Relaxed structures from a DFT study of Re on Zr's site in HfZrO4 (P-1)

They can include metastable forms and reference structures, such as a clean host or a free molecule. Learned potentials proposed many of the starting structures, and made any amorphous part.

A periodic cell (Hf24O96ReZr23, charge +3), relaxed in r2SCAN:
144
Lattice="4.2063 -10.4216 -5.2528 -4.2767 -10.3946 5.2606 -6.9153 -0.0147 -10.4522" pbc="T T T"
Zr -3.655 -10.674 -14.214
O -2.402 -9.171 -12.828
O -4.342 -11.311 -12.306
O -4.329 -6.076 -12.261
Re -0.944 -10.166 -11.998
Hf -3.203 -12.817 -11.593
Hf -3.197 -7.561 -11.528
O -4.885 -13.876 -11.289
O -4.852 -8.699 -11.259
O -1.524 -11.513 -10.76
O -6.742 -16.908 -10.574
O -6.72 -11.699 -10.582
O -6.716 -6.494 -10.576
O -6.707 -1.293 -10.569
O -2.063 -14.281 -10.372
O -1.988 -9.177 -10.416
O -3.934 -17.377 -9.659
O -3.848 -12.163 -9.69
O -3.891 -6.963 -9.653
Hf -5.659 -18.382 -9.414
Hf -5.635 -13.228 -9.382
Hf -5.648 -8.017 -9.372
Hf -5.594 -2.807 -9.395
Hf -0.52 -7.992 -9.335
Zr -2.738 -15.826 -8.954
Zr -7.856 -5.421 -8.953
Zr -7.894 -15.829 -8.936
Zr -7.857 -10.636 -8.939
Zr -2.76 -10.619 -8.92
Zr -2.714 -5.414 -8.941
O -4.469 -14.75 -8.672
O -4.453 -9.525 -8.661
O 0.665 -9.518 -8.709
O -4.44 -4.329 -8.678
O -6.338 -17.034 -7.952
O -6.26 -11.77 -7.967
O -1.166 -11.777 -8.044
O -1.129 -6.573 -7.965
O -6.259 -6.538 -7.963
O -6.159 -1.258 -7.935
O -1.653 -9.046 -7.758
O -6.746 -3.795 -7.757
O -6.767 -14.268 -7.726
O -1.647 -14.282 -7.739
O -6.757 -9.039 -7.729
O -3.5 -16.563 -7.063
O 1.666 -11.297 -7.071
O -8.571 -11.289 -7.015
O -3.455 -11.285 -7.036
O -8.571 -6.078 -7.02
O -3.432 -6.054 -7.02
Zr -0.051 -10.193 -6.779
Zr -5.169 -4.968 -6.766
Zr -5.195 -15.401 -6.749
Zr -5.189 -10.182 -6.748
Hf -2.23 -17.976 -6.354
Hf -7.407 -12.804 -6.317
Hf -2.292 -12.813 -6.332
Hf -7.393 -7.575 -6.323
Hf -2.278 -7.587 -6.312
O -4.111 -19.227 -6.132
O 1.148 -8.691 -6.055
O -3.976 -3.415 -6.065
O -9.128 -13.861 -6.006
O -4.005 -13.898 -6.032
O -9.085 -8.698 -5.978
O -4.002 -8.656 -6.039
O -0.739 -16.894 -5.367
O -0.736 -11.691 -5.383
O -0.698 -6.47 -5.35
O -5.854 -16.908 -5.327
O -5.843 -11.68 -5.334
O -5.84 -6.455 -5.338
O -6.324 -14.335 -5.106
O -1.198 -14.339 -5.128
O -6.323 -9.13 -5.104
O -1.182 -9.125 -5.136
O -1.176 -3.898 -5.143
O -3.087 -17.388 -4.501
O 2.085 -12.14 -4.466
O 2.108 -6.928 -4.466
O -3.005 -1.714 -4.456
O -3.058 -12.15 -4.431
O -8.158 -12.117 -4.39
O -3.02 -6.941 -4.42
Hf 0.359 -13.225 -4.162
Hf 0.394 -8.018 -4.163
Hf -4.761 -13.23 -4.138
Hf -4.731 -8.009 -4.146
Hf -4.674 -2.841 -4.127
Zr -1.871 -15.843 -3.726
Zr -6.951 -10.609 -3.74
Zr -1.855 -10.629 -3.73
Zr -1.802 -5.432 -3.714
O 1.542 -14.724 -3.455
O -3.597 -14.75 -3.441
O -3.609 -9.542 -3.432
O 1.604 -9.493 -3.433
O -3.541 -4.318 -3.438
O -8.785 -9.583 -3.304
O -0.264 -11.755 -2.755
O -0.28 -16.967 -2.747
O -5.528 -11.753 -2.688
O -5.363 -6.563 -2.712
O -0.231 -6.559 -2.741
O -0.766 -19.466 -2.483
O -5.878 -14.255 -2.48
O -0.774 -14.26 -2.517
O -5.932 -9.058 -2.479
O -0.739 -9.054 -2.517
O -0.728 -3.844 -2.524
O -2.594 -16.516 -1.83
O -2.582 -11.291 -1.811
O -2.539 -6.074 -1.807
O -7.91 -11.189 -1.723
Zr -4.291 -15.381 -1.505
Zr 0.815 -15.387 -1.549
Zr -4.283 -10.173 -1.502
Zr 0.836 -10.179 -1.538
Zr -4.254 -4.966 -1.503
Zr 0.848 -4.968 -1.531
Hf -1.418 -18.002 -1.088
Hf -1.389 -12.789 -1.099
Hf -1.373 -7.589 -1.097
Hf -1.358 -2.386 -1.109
Hf -6.497 -12.83 -1.029
O -3.105 -13.874 -0.794
O -3.102 -8.661 -0.799
O -3.08 -3.451 -0.808
O -4.953 -11.665 -0.099
O -0.281 -14.326 0.106
O -5.433 -9.102 0.126
O -0.276 -9.121 0.102
O -0.264 -3.913 0.092
O -0.305 -19.52 0.168
O -2.137 -12.128 0.798
O -2.129 -6.926 0.799
Hf -3.849 -13.196 1.103
Hf -3.833 -8.012 1.11
Zr -6.076 -10.6 1.548
O -2.69 -14.711 1.814
O -2.665 -9.512 1.821
O -4.493 -11.745 2.52
Zr -3.386 -10.18 3.734

A periodic cell (Hf24O96ReZr23, charge +1, atomic moments summing to 1.9 μB), relaxed in r2SCAN:
144
Lattice="4.2063 -10.4216 -5.2528 -4.2767 -10.3946 5.2606 -6.9153 -0.0147 -10.4522" pbc="T T T"
Zr -3.62 -10.654 -14.182
O -2.468 -9.108 -12.932
O -4.327 -11.307 -12.275
O -4.313 -6.091 -12.259
Re -0.948 -10.202 -12.029
Hf -3.153 -12.798 -11.554
Hf -3.153 -7.596 -11.559
O -4.87 -13.883 -11.266
O -4.857 -8.687 -11.269
O -6.736 -16.906 -10.561
O -6.718 -11.699 -10.567
O -1.537 -11.647 -10.628
O -6.702 -6.495 -10.567
O -2.002 -9.214 -10.458
O -6.689 -1.291 -10.548
O -3.878 -12.171 -9.658
O -3.874 -6.98 -9.656
O -3.927 -17.377 -9.641
Hf -5.655 -18.413 -9.363
Hf -5.627 -13.235 -9.369
Hf -5.616 -8.031 -9.366
Hf -0.481 -8.05 -9.397
Hf -5.581 -2.817 -9.37
Zr -7.875 -15.833 -8.926
Zr -2.733 -15.843 -8.94
Zr -2.713 -10.65 -8.946
Zr -7.848 -10.638 -8.924
Zr -7.835 -5.43 -8.931
Zr -2.694 -5.441 -8.944
O -4.466 -14.752 -8.657
O -4.434 -9.545 -8.667
O 0.689 -9.543 -8.676
O -4.425 -4.338 -8.667
O -6.301 -16.991 -7.95
O -6.257 -11.773 -7.952
O -1.139 -11.782 -7.981
O -6.247 -6.558 -7.954
O -1.113 -6.581 -7.978
O -6.16 -1.295 -7.911
O -1.637 -9.061 -7.773
O -6.767 -14.262 -7.713
O -1.64 -14.274 -7.73
O -6.743 -9.053 -7.713
O -6.73 -3.809 -7.729
O -3.467 -16.514 -7.027
O -8.567 -11.29 -7.002
O -3.438 -11.296 -7.032
O 1.692 -11.295 -7.04
O -8.551 -6.087 -7.004
O -3.424 -6.081 -7.027
Zr -0.038 -10.197 -6.766
Zr -5.185 -15.398 -6.737
Zr -5.165 -10.194 -6.742
Zr -5.154 -4.98 -6.748
Hf -2.294 -18.024 -6.331
Hf -7.396 -12.797 -6.298
Hf -2.276 -12.812 -6.315
Hf -7.381 -7.594 -6.298
Hf -2.258 -7.598 -6.328
O -4.037 -19.149 -6.05
O 1.156 -8.68 -6.052
O -9.116 -13.868 -5.998
O -3.998 -13.883 -6.023
O -9.082 -8.7 -5.961
O -3.981 -8.671 -6.034
O -3.953 -3.472 -6.029
O -0.734 -16.908 -5.353
O -0.708 -11.696 -5.353
O -0.688 -6.486 -5.354
O -5.853 -16.911 -5.334
O -5.833 -11.683 -5.32
O -5.821 -6.477 -5.332
O -6.314 -14.339 -5.095
O -1.183 -14.344 -5.114
O -6.306 -9.138 -5.087
O -1.168 -9.133 -5.133
O -6.272 -3.905 -5.1
O -1.158 -3.916 -5.127
O -3.058 -17.38 -4.443
O -3.036 -12.153 -4.414
O 2.113 -12.155 -4.434
O -8.152 -12.12 -4.385
O -3.006 -6.947 -4.424
O 2.128 -6.946 -4.442
O -2.98 -1.749 -4.414
Hf 0.404 -8.019 -4.156
Hf -4.752 -13.227 -4.124
Hf 0.386 -13.228 -4.147
Hf -4.722 -8.018 -4.132
Hf -4.695 -2.82 -4.127
Zr -1.854 -15.846 -3.713
Zr -6.948 -10.617 -3.684
Zr -1.833 -10.633 -3.715
Zr -1.81 -5.427 -3.711
O -3.585 -14.746 -3.429
O 1.56 -14.738 -3.441
O -3.57 -9.539 -3.423
O 1.589 -9.525 -3.443
O -3.543 -4.331 -3.423
O -8.712 -9.524 -3.284
O -0.264 -16.968 -2.734
O -5.451 -11.752 -2.695
O -0.246 -11.761 -2.735
O -5.363 -6.569 -2.711
O -0.225 -6.56 -2.738
O -0.757 -19.464 -2.484
O -0.751 -14.26 -2.5
O -5.883 -14.248 -2.47
O -5.875 -9.058 -2.477
O -0.728 -9.055 -2.506
O -0.713 -3.847 -2.501
O -2.571 -16.493 -1.796
O -2.557 -11.285 -1.792
O -2.531 -6.08 -1.793
O -7.791 -11.242 -1.722
Zr -4.297 -15.385 -1.502
Zr 0.841 -15.385 -1.524
Zr -4.275 -10.178 -1.494
Zr 0.853 -10.185 -1.525
Zr -4.26 -4.983 -1.498
Zr 0.87 -4.977 -1.522
Hf -1.401 -17.999 -1.08
Hf -1.38 -12.795 -1.084
Hf -1.359 -7.59 -1.086
Hf -1.347 -2.39 -1.082
Hf -6.529 -12.793 -1.041
O -3.101 -13.87 -0.792
O -3.08 -8.664 -0.79
O -3.068 -3.461 -0.794
O -4.946 -11.677 -0.092
O -0.302 -19.524 0.145
O -0.282 -14.327 0.117
O -5.404 -9.119 0.14
O -0.266 -9.124 0.116
O -0.246 -3.918 0.116
O -2.13 -12.136 0.815
O -2.111 -6.933 0.813
Hf -3.851 -13.208 1.108
Hf -3.83 -8.008 1.11
Zr -6.066 -10.615 1.553
O -2.684 -14.721 1.818
O -2.658 -9.515 1.828
O -4.481 -11.75 2.532
Zr -3.382 -10.177 3.744

A periodic cell (Hf24O96ReZr23, charge -1, atomic moments summing to 1.9 μB), relaxed in r2SCAN:
144
Lattice="4.2063 -10.4216 -5.2528 -4.2767 -10.3946 5.2606 -6.9153 -0.0147 -10.4522" pbc="T T T"
Zr -3.601 -10.638 -14.169
O -2.495 -9.103 -12.952
O -4.321 -11.304 -12.275
Re -0.772 -10.319 -12.299
O -4.316 -6.117 -12.259
Hf -3.125 -12.763 -11.53
Hf -3.112 -7.657 -11.531
O -4.865 -13.873 -11.255
O -4.874 -8.686 -11.254
O -6.764 -16.877 -10.571
O -6.721 -11.693 -10.557
O -1.568 -11.615 -10.614
O -6.725 -6.5 -10.558
O -6.692 -1.286 -10.554
O -2.209 -8.987 -10.168
O -3.965 -17.295 -9.684
O -3.902 -12.138 -9.654
O -3.944 -6.911 -9.658
Hf -5.692 -18.372 -9.369
Hf -5.619 -13.222 -9.36
Hf -0.518 -8.09 -9.4
Hf -5.619 -8.029 -9.353
Hf -5.601 -2.855 -9.373
Zr -2.706 -10.596 -8.957
Zr -7.877 -15.834 -8.904
Zr -2.735 -15.834 -8.942
Zr -7.85 -10.636 -8.91
Zr -2.7 -5.456 -8.945
Zr -7.839 -5.439 -8.917
O 0.682 -9.569 -8.67
O -4.461 -14.724 -8.643
O -4.48 -9.545 -8.633
O -4.427 -4.34 -8.648
O -1.133 -11.772 -7.967
O -1.125 -6.599 -7.971
O -6.16 -1.358 -7.965
O -6.295 -16.964 -7.94
O -6.269 -11.77 -7.932
O -6.256 -6.562 -7.938
O -6.775 -14.255 -7.701
O -1.643 -14.259 -7.727
O -6.774 -9.056 -7.696
O -1.602 -9.083 -7.675
O -6.736 -3.829 -7.711
O -3.475 -16.504 -7.032
O -8.574 -11.283 -6.984
O -3.446 -11.285 -7.011
O 1.709 -11.286 -7.019
O -8.561 -6.078 -7.012
O -3.423 -6.089 -7.012
Zr -5.192 -15.386 -6.725
Zr -5.182 -10.193 -6.707
Zr -0.032 -10.201 -6.74
Zr -5.148 -4.973 -6.731
Hf -2.351 -18.047 -6.321
Hf -7.398 -12.795 -6.278
Hf -2.279 -12.792 -6.32
Hf -7.388 -7.593 -6.283
Hf -2.256 -7.607 -6.306
O -4.075 -19.161 -6.064
O -9.123 -13.882 -6.002
O -3.99 -13.877 -6.02
O -3.974 -8.677 -6.015
O 1.16 -8.676 -6.039
O -9.131 -8.637 -6.022
O -3.943 -3.459 -6.028
O -0.742 -16.918 -5.355
O -5.851 -16.876 -5.327
O -5.85 -11.695 -5.297
O -0.699 -11.701 -5.342
O -5.816 -6.471 -5.322
O -0.684 -6.501 -5.343
O -1.182 -14.352 -5.114
O -6.319 -14.332 -5.082
O -6.302 -9.129 -5.078
O -1.153 -9.139 -5.088
O -1.119 -3.96 -5.1
O -6.271 -3.899 -5.096
O -3.069 -17.382 -4.444
O -8.171 -12.158 -4.375
O -3.012 -12.16 -4.407
O 2.115 -12.159 -4.427
O -3.008 -6.958 -4.405
O 2.125 -6.943 -4.441
O -2.929 -1.812 -4.347
Hf -4.743 -13.22 -4.116
Hf 0.387 -13.231 -4.148
Hf -4.742 -8.039 -4.118
Hf 0.409 -8.023 -4.139
Hf -4.702 -2.785 -4.134
Zr -1.857 -15.862 -3.725
Zr -1.831 -10.639 -3.696
Zr -1.825 -5.437 -3.695
Zr -7.036 -10.652 -3.581
O -8.628 -9.349 -3.468
O -3.574 -14.752 -3.424
O 1.558 -14.737 -3.44
O -3.552 -9.535 -3.407
O 1.583 -9.534 -3.438
O -3.562 -4.347 -3.428
O -0.266 -16.972 -2.736
O -5.305 -11.79 -2.684
O -0.237 -11.771 -2.727
O -5.38 -6.569 -2.712
O -0.233 -6.568 -2.726
O -0.767 -19.464 -2.488
O -5.868 -14.279 -2.466
O -0.75 -14.261 -2.495
O -5.861 -9.063 -2.462
O -0.72 -9.058 -2.482
O -0.71 -3.856 -2.488
O -2.573 -16.506 -1.802
O -2.532 -11.279 -1.767
O -2.541 -6.083 -1.778
O -7.509 -11.278 -1.609
Zr -4.288 -15.409 -1.502
Zr 0.848 -15.368 -1.518
Zr -4.288 -10.2 -1.493
Zr 0.86 -10.185 -1.511
Zr -4.278 -4.987 -1.503
Zr 0.882 -5.004 -1.515
Hf -1.401 -17.999 -1.082
Hf -1.377 -12.801 -1.073
Hf -1.371 -7.598 -1.072
Hf -1.345 -2.391 -1.075
Hf -6.449 -12.841 -1.017
O -3.094 -13.882 -0.783
O -3.086 -8.673 -0.785
O -3.07 -3.463 -0.796
O -4.901 -11.696 -0.056
O -0.317 -19.518 0.131
O -0.278 -14.317 0.13
O -5.411 -9.138 0.146
O -0.281 -9.127 0.131
O -0.256 -3.931 0.119
O -2.117 -12.157 0.839
O -2.126 -6.939 0.823
Hf -3.843 -13.218 1.131
Hf -3.846 -8.016 1.106
Zr -6.072 -10.633 1.557
O -2.681 -14.733 1.83
O -2.676 -9.535 1.815
O -4.475 -11.758 2.547
Zr -3.385 -10.165 3.747

A periodic cell (Hf24O96ReZr23, charge -3), relaxed in r2SCAN with forces of up to 0.17 eV/Å left:
144
Lattice="4.2063 -10.4216 -5.2528 -4.2767 -10.3946 5.2606 -6.9153 -0.0147 -10.4522" pbc="T T T"
Zr -3.529 -10.639 -14.167
O -2.631 -9.033 -13.061
O -4.308 -11.298 -12.271
O -4.312 -6.12 -12.25
Hf -3.101 -12.75 -11.525
Hf -3.077 -7.664 -11.549
O -4.882 -13.855 -11.267
O -4.866 -8.686 -11.266
O -6.737 -11.695 -10.568
O -6.716 -6.504 -10.56
O -6.696 -1.319 -10.558
O -6.757 -16.875 -10.546
O -1.631 -11.763 -10.459
O -2.164 -9.056 -10.233
O -3.965 -12.121 -9.653
O -3.915 -6.941 -9.653
Hf -5.647 -18.439 -9.377
Hf -5.63 -13.229 -9.368
Hf -0.508 -8.095 -9.404
Hf -5.601 -8.044 -9.366
Hf -5.575 -2.834 -9.347
Zr -2.69 -10.636 -8.956
Zr -7.859 -15.855 -8.897
Zr -2.729 -15.855 -8.947
Zr -7.858 -10.642 -8.916
Zr -2.7 -5.461 -8.944
Zr -7.823 -5.429 -8.911
O -4.47 -14.762 -8.675
O 0.688 -9.572 -8.66
O -4.456 -4.401 -8.661
O -4.468 -9.553 -8.646
O -6.281 -11.772 -7.961
O -1.129 -6.594 -7.965
O -6.275 -16.944 -7.919
O -1.106 -11.778 -7.911
O -6.251 -6.583 -7.945
O -6.157 -1.365 -7.939
O -6.767 -14.257 -7.7
O -1.649 -14.262 -7.731
O -6.768 -9.067 -7.714
O -1.604 -9.086 -7.687
O -6.722 -3.829 -7.707
Re -4.998 -20.393 -7.339
O -3.445 -16.476 -7.013
O -3.433 -11.296 -7.016
O 1.712 -11.288 -7.015
O -3.417 -6.095 -7.002
O -8.496 -5.988 -6.959
O -8.54 -11.257 -6.94
Zr -5.187 -15.402 -6.73
Zr -5.183 -10.217 -6.722
Zr -0.026 -10.203 -6.733
Zr -5.149 -4.982 -6.725
Hf -2.348 -18.043 -6.316
Hf -7.385 -12.805 -6.269
Hf -2.278 -12.803 -6.304
Hf -7.385 -7.605 -6.315
Hf -2.252 -7.612 -6.304
O -9.207 -8.467 -6.209
O 1.144 -8.652 -6.057
O -4.043 -19.099 -6.019
O -9.13 -13.871 -6.012
O -3.986 -13.879 -6.031
O -3.97 -8.695 -6.017
O -3.969 -3.443 -6.044
O -5.792 -11.738 -5.385
O -5.836 -16.891 -5.317
O -0.732 -16.914 -5.345
O -0.698 -11.699 -5.32
O -5.802 -6.485 -5.33
O -0.69 -6.492 -5.347
O -6.305 -14.367 -5.095
O -1.18 -14.351 -5.111
O -6.319 -9.117 -5.106
O -1.156 -9.144 -5.09
O -6.281 -3.953 -5.096
O -1.142 -3.945 -5.108
O -3.053 -17.378 -4.412
O -3.019 -12.157 -4.401
O 2.114 -12.163 -4.424
O -8.093 -7.015 -4.368
O -3.006 -6.966 -4.405
O 2.119 -6.942 -4.439
O -2.942 -1.801 -4.353
O -8.055 -12.316 -4.313
O -9.146 -9.897 -4.174
Hf -4.781 -13.192 -4.121
Hf 0.401 -13.228 -4.145
Hf -4.747 -8.045 -4.129
Hf 0.421 -8.034 -4.14
Hf -4.723 -2.778 -4.13
Zr -1.865 -15.852 -3.709
Zr -1.826 -10.642 -3.686
Zr -1.823 -5.437 -3.702
Zr -7.191 -10.552 -3.566
O 1.565 -9.56 -3.456
O 1.554 -14.755 -3.445
O -3.588 -14.733 -3.424
O -3.541 -9.534 -3.414
O -3.558 -4.366 -3.428
O -0.263 -16.968 -2.727
O -5.341 -11.77 -2.695
O -0.241 -11.777 -2.72
O -5.363 -6.556 -2.725
O -0.232 -6.574 -2.727
O -0.769 -19.461 -2.509
O -5.895 -14.253 -2.471
O -0.746 -14.257 -2.488
O -0.724 -9.06 -2.478
O -5.835 -9.03 -2.481
O -0.713 -3.86 -2.488
O -2.58 -16.479 -1.792
O -2.544 -11.285 -1.767
O -2.533 -6.084 -1.767
O -7.571 -11.157 -1.604
Zr -4.311 -15.382 -1.505
Zr 0.855 -15.368 -1.504
Zr -4.311 -10.201 -1.513
Zr 0.879 -10.191 -1.528
Zr -4.278 -4.992 -1.505
Zr 0.888 -4.999 -1.513
Hf -1.389 -17.999 -1.084
Hf -1.381 -12.803 -1.069
Hf -6.518 -12.749 -1.052
Hf -1.367 -7.604 -1.065
Hf -1.338 -2.388 -1.067
O -3.102 -13.876 -0.781
O -3.083 -8.673 -0.783
O -3.072 -3.467 -0.796
O -4.911 -11.692 -0.061
O -0.386 -19.514 0.064
O -0.29 -14.324 0.13
O -5.402 -9.136 0.14
O -0.272 -9.134 0.126
O -0.251 -3.94 0.128
O -2.12 -12.173 0.85
O -2.105 -6.955 0.855
Hf -3.859 -13.225 1.13
Hf -3.839 -8.031 1.118
Zr -6.06 -10.629 1.561
O -2.683 -14.741 1.828
O -2.69 -9.578 1.8
O -4.471 -11.761 2.551
Zr -3.35 -10.145 3.803

A periodic cell (Hf24O96ReZr23, charge -2, atomic moments summing to 1 μB), relaxed in r2SCAN:
144
Lattice="4.2063 -10.4216 -5.2528 -4.2767 -10.3946 5.2606 -6.9153 -0.0147 -10.4522" pbc="T T T"
Zr -3.562 -10.63 -14.165
O -2.541 -9.069 -12.985
Re -0.746 -10.281 -12.367
O -4.31 -11.293 -12.27
O -4.313 -6.116 -12.259
Hf -3.098 -12.752 -11.539
Hf -3.104 -7.658 -11.538
O -4.859 -13.857 -11.266
O -4.872 -8.682 -11.26
O -6.774 -16.857 -10.581
O -6.719 -11.691 -10.567
O -1.549 -11.644 -10.593
O -6.716 -6.499 -10.555
O -6.68 -1.28 -10.561
O -2.189 -9.004 -10.194
O -3.953 -17.329 -9.661
O -3.896 -12.134 -9.658
O -3.932 -6.923 -9.658
Hf -5.73 -18.344 -9.396
Hf -5.609 -13.216 -9.367
Hf -0.503 -8.093 -9.422
Hf -5.606 -8.039 -9.351
Hf -5.579 -2.857 -9.368
Zr -2.692 -10.602 -8.963
Zr -7.875 -15.823 -8.902
Zr -2.729 -15.842 -8.945
Zr -7.843 -10.635 -8.915
Zr -2.69 -5.463 -8.947
Zr -7.823 -5.438 -8.909
O -4.456 -14.728 -8.654
O 0.685 -9.58 -8.684
O -4.469 -9.55 -8.635
O -4.425 -4.364 -8.648
O -6.266 -11.765 -7.951
O -1.119 -11.773 -7.96
O -1.114 -6.603 -7.977
O -6.18 -1.392 -7.985
O -6.29 -16.947 -7.942
O -6.25 -6.58 -7.936
O -1.635 -14.259 -7.73
O -6.765 -14.248 -7.703
O -6.77 -9.065 -7.701
O -1.596 -9.086 -7.685
O -6.723 -3.844 -7.705
O -3.457 -16.481 -7.026
O -8.557 -11.263 -6.972
O -3.43 -11.286 -7.018
O 1.722 -11.273 -7.009
O -3.418 -6.108 -7.017
O -8.535 -6.05 -6.995
Zr -5.184 -15.38 -6.725
Zr -5.186 -10.209 -6.695
Zr -0.027 -10.203 -6.744
Zr -5.141 -4.984 -6.725
Hf -2.335 -18.029 -6.315
Hf -7.381 -12.783 -6.271
Hf -2.274 -12.792 -6.32
Hf -7.384 -7.611 -6.281
Hf -2.251 -7.614 -6.309
O -4.045 -19.105 -6.076
O 1.152 -8.662 -6.055
O -9.174 -8.566 -6.099
O -9.118 -13.88 -6.013
O -3.974 -13.883 -6.023
O -3.964 -8.694 -6.009
O -3.926 -3.5 -6.006
O -5.791 -11.742 -5.354
O -5.842 -16.88 -5.333
O -0.724 -16.907 -5.349
O -0.692 -11.699 -5.341
O -5.811 -6.476 -5.32
O -0.682 -6.507 -5.348
O -6.311 -14.345 -5.086
O -1.17 -14.345 -5.116
O -6.307 -9.123 -5.087
O -1.148 -9.144 -5.09
O -1.105 -3.973 -5.095
O -6.269 -3.908 -5.095
O -3.052 -17.372 -4.432
O -8.127 -12.214 -4.365
O -3.007 -12.157 -4.406
O 2.127 -12.154 -4.425
O -3.007 -6.967 -4.407
O 2.132 -6.941 -4.443
O -2.898 -1.852 -4.303
Hf 0.402 -13.221 -4.153
Hf -4.759 -13.197 -4.12
Hf -4.753 -8.057 -4.126
Hf 0.42 -8.026 -4.142
Hf -4.695 -2.79 -4.135
Zr -1.852 -15.845 -3.724
Zr -1.826 -10.638 -3.694
O -8.827 -9.47 -3.672
Zr -1.824 -5.449 -3.696
O -3.571 -14.738 -3.425
O 1.566 -14.738 -3.449
Zr -7.164 -10.628 -3.422
O -3.553 -9.539 -3.402
O 1.583 -9.541 -3.448
O -3.557 -4.364 -3.421
O -0.262 -16.967 -2.738
O -5.3 -11.805 -2.659
O -0.234 -11.768 -2.73
O -5.368 -6.574 -2.715
O -0.227 -6.571 -2.727
O -0.766 -19.46 -2.504
O -5.874 -14.289 -2.467
O -0.739 -14.254 -2.496
O -5.872 -9.057 -2.453
O -0.718 -9.056 -2.484
O -0.703 -3.855 -2.484
O -2.568 -16.494 -1.803
O -2.529 -11.275 -1.763
O -2.529 -6.084 -1.771
Zr -4.288 -15.407 -1.51
Zr 0.864 -15.357 -1.524
O -7.549 -11.335 -1.508
Zr -4.296 -10.206 -1.498
Zr 0.872 -10.185 -1.52
Zr -4.269 -4.985 -1.505
Zr 0.886 -5.001 -1.509
Hf -1.4 -17.998 -1.095
Hf -1.374 -12.799 -1.073
Hf -1.364 -7.602 -1.067
Hf -1.333 -2.383 -1.071
Hf -6.436 -12.85 -1.004
O -3.09 -13.88 -0.782
O -3.083 -8.67 -0.789
O -3.062 -3.457 -0.8
O -4.884 -11.698 -0.043
O -0.343 -19.511 0.098
O -0.27 -14.31 0.128
O -5.401 -9.138 0.142
O -0.273 -9.127 0.128
O -0.248 -3.93 0.123
O -2.106 -12.165 0.845
O -2.111 -6.946 0.835
Hf -3.84 -13.218 1.136
Hf -3.84 -8.017 1.105
Zr -6.064 -10.638 1.555
O -2.679 -14.734 1.83
O -2.681 -9.552 1.796
O -4.465 -11.758 2.552
Zr -3.375 -10.155 3.746
